Simulation summary

Crystal & Symmetry & experiment & Functional & Calculated band gap [eV] \\
\hline
MgBi4O8 & P-1 & - & GW (G0W0 from HSE06) & 2.52 \\
SrGa₂H₆ & R3m & - & r²SCAN+rVV10 & 2.78 \\
HgCd₃Te₄ & Amm2 & Cd0.75Hg0.25Te (alloy, F-43m): optical gap = 1.15 eV (film, electrodeposited as x = 0.72, annealed at 300 C with Hg loss, optical absorption) & r2SCAN & 0.60 \\
Na₃HCl₂ & P3̄m1 & - & DSH & 7.11 \\